| Crystal | Symmetry | System | Theory | Remark | Result |
|---|---|---|---|---|---|
| [Bi(NO3)(H2O)7]2+ in water | - | square antiprismatic, singlet, ligand bound by 1 O; ligand, in any protonation state: nitrate | ωB97M-V/SMD//B3LYP-D4 with no outer waters | - | Wiberg bond order from Bi to the ligand's O 0.20; lowest Wiberg bond order from Bi to water 0.23; highest Wiberg bond order from Bi to water 0.25 |
| α-cristobalite SiO2(101) with 4.9 single silanols per nm² | - | reaction O-MoCl4* + AlMe3 → O-MoMeCl3* + AlMe2Cl (ligand swap with a co-reactant; following O-H* + MoCl5 → O-MoCl4* + HCl; the grafted Mo is bonded to one O of the surface), 1.63 nm² cell | r2SCAN+rVV10 | - | length of the new Mo-C bond in the product 2.09 Å |
| 4H-SiC | P63mc | interstitial Ti, 4H polytype, charge +2, spin 1, about C3v symmetry, nucleus: C with 4 Si at 1.85 to 1.89 Å, 3.96 Å from the atom with the most spin, mean of 3 alike | r2SCAN on HSE06 geometries | in a test radical the isotropic part was over 25% off the all-electron value | isotropic ¹³C hyperfine coupling a 8.26 MHz; axial ¹³C hyperfine coupling b (A∥ = a + 2b) 0.71 MHz |
| the reaction WBr5(g) + 3/2 Si3H8(g) → WSi2(s) + 5/2 SiBr2(g) + 6 H2(g) | - | - | rev-vdW-DF2 | this method missed its lab check, putting depositions too far uphill | electronic reaction energy -1.23 eV; reaction free energy with each gas at 1 bar (200 °C) -4.81 eV; reaction free energy with each gas at 1 bar (300 °C) -5.47 eV; reaction free energy with each gas at 1 bar (400 °C) -6.14 eV |
| reactant complex of the gas-phase reaction HfCp2Cl2 + HOSiH2OSiH2OH → Hf(OSiH2OSiH2OH)Cp2Cl + HCl | - | singlet; path: proton relay through the neighboring OH; second reactant: a molecular model of a pair of neighbouring silanols; surface modeled: silica | ωB97X-D3(BJ) | - | entropy at 298 K and 1 bar relative to the separated reactants -184.9 J/(mol K); total Hirshfeld charge on the first reactant's atoms 0.13 e |
| O-deficient, Fe-doped monoclinic ZrO2 (P21/c), 12.5% of cation sites holding Fe and 3.12% of O sites empty for charge neutrality | - | σ = 0, single SQS configuration, Zr28Fe4O62 | GGA-PBEsol | not checked against measurements | energy relative to the polar Pca21 phase -40.3 meV per formula unit |
| interstitial H in amorphous In-Ga-Zn-O with an In:Ga:Zn atomic ratio of 3:1:2 | - | - | DD-PBE0 | a learned potential made the glass; not checked against measurements; some of its traps are shallow in r2SCAN, and may ionise in a larger cell | standard deviation over samples of the transition level (+1/-1, between each charge's most stable site) 0.14 eV |
| CH2CCHCC adsorbate on the Al/Ni-terminated NiAl(110) facet | - | - | rev-vdW-DF2 | - | shortest bond from adsorbate C to surface Ni 1.96 Å; shortest bond from adsorbate C to surface Al 1.98 Å; longest C-C bond length within the adsorbate 1.46 Å; longest C-H bond length within the adsorbate 1.10 Å |